DFT results

## (2×2) phase of fcc-site O on Ir(111) at 1/4 ML coverage, Ta atom (bonded to 5 Cl, and to O of the surface) of intact adsorbed TaCl5, adsorbed at a surface density of 0.98 × 10¹⁴ per cm²
RPBE ΔSCF on r2SCAN+rVV10 geometries results
remark: its lab check passed, but had no case like this; its calibration, in a metal, may not carry over; at best metastable, as a reacted form is lower; a bond of the surface opens; less sure for a transition metal in a compound
Ta 4f7/2 XPS peak position on a Fermi-referenced binding-energy scale calibrated with one measured line: 24.58 eV

## (101) face of alpha-cristobalite SiO$_{2}$ carrying 4.9 hydroxyls per square nanometre as single silanols, Ta atom (in C2H5Cl3Ta; bonded to C and 3 Cl, and to 2 O of the surface) of the adsorbed product of the step O-TaCl4* + BEt3 → O-TaEtCl3* + BEt2Cl (earlier: TaCl5 binds at O-H and loses Cl as HCl), adsorbed at a surface density of 0.61 × 10¹⁴ per cm²
r2SCAN ΔSCF on r2SCAN+rVV10 geometries results
remark: its lab check passed, but had no case like this; its calibration, in a metal, may not carry over; the product may have lower forms; less sure for a transition metal in a compound
Ta 4f7/2 core-level binding energy (CLBE, from the surface's pre-adsorption vacuum level, aligned to one measured peak): 32.69 eV

## bare cubic TaN(100), distorted, surface Ta atom (bonded to 5 N, and to O of the adsorbate; 0.3 Å below the adsorbate-free surface's top heavy atom; one of 2 alike) beside intact adsorbed MoO2Cl2, coverage 0.65 per nm²
r2SCAN ΔSCF on r2SCAN+rVV10 geometries results
remark: its lab check passed, but had no case like this; the thin slab distorts; the surface is metastable, as it has a lower form; the slab is probably too thin, so it may be 0.4 eV off; its calibration, in a metal, may not carry over
Ta 4f7/2 XPS peak position on a Fermi-referenced binding-energy scale calibrated with one measured line: 24.29 eV

## bare TaC(100) surface, surface Ta atom (bonded to 6 C; 2.3 Å below the surface's top heavy atom; one of 13 alike)
r2SCAN ΔSCF on r2SCAN+rVV10 geometries results
remark: its lab check passed, but had no case like this; its calibration, in a metal, may not carry over
Ta 4f7/2 XPS peak position on a Fermi-referenced binding-energy scale calibrated with one measured line: 23.48 eV

## hydroxyl-covered (0001) face of alpha-Al$_{2}$O$_{3}$ bearing 15.3 bridged OH groups per square nanometre, Ta atom (in C8H24N4Ta; bonded to 4 N, and to O of the surface) of the adsorbed product of the step O-H* + Ta(NMe2)5 → O-Ta(NMe2)4* + HNMe2, adsorbed at a surface density of 0.73 × 10¹⁴ per cm²
HSE06 ΔSCF on r2SCAN+rVV10 geometries results
remark: its lab check passed, but had no case like this; its calibration, in a metal, may not carry over; the product may have lower forms; less sure for a transition metal in a compound
Ta 4f7/2 core-level binding energy (CLBE, from the surface's pre-adsorption vacuum level, aligned to one measured peak): 28.91 eV

## Mo(110), with half a layer of O in threefold hollows (2×1), Ta atom (in Cl4Ta; bonded to 4 Cl, and to 2 O of the surface) of reacted TaCl5 (split into Cl4Ta (on Mo and O) and Cl (on Mo)), coverage 0.89 per nm²
PBEsol ΔSCF on r2SCAN+rVV10 geometries results
remark: its lab check passed, but had no case like this; its calibration, in a metal, may not carry over; other products may be lower; less sure for a transition metal in a compound
Ta 4f7/2 XPS peak position on a Fermi-referenced binding-energy scale calibrated with one measured line: 24.84 eV

## Rh(111) (clean surface), Ta atom (in C8H24N4Ta; bonded to 4 N, and to Rh of the surface) of reacted Ta(NMe2)5 (split into C8H24N4Ta (on Rh) and C2H6N (on Rh)), adsorbed at a surface density of 1.01 × 10¹⁴ per cm²
r2SCAN ΔSCF on r2SCAN+rVV10 geometries results
remark: its lab check passed, but had no case like this; its calibration, in a metal, may not carry over; other products may be lower; less sure for a transition metal in a compound
Ta 4f7/2 XPS peak position on a Fermi-referenced binding-energy scale calibrated with one measured line: 24.09 eV

## gaseous (tert-butylimido)tris(diethylamido)tantalum (Ta(NtBu)(NEt2)3), Ta atom (bonded to 4 N), isolated molecule
r2SCAN ΔSCF on r2SCAN+rVV10 geometries results
remark: its lab check passed, but lacked some of these elements; its calibration, in a metal, may not carry over; less sure for a transition metal in a compound
Ta 4f7/2 binding energy (referenced to the vacuum level, calibrated to one measured line): 28.84 eV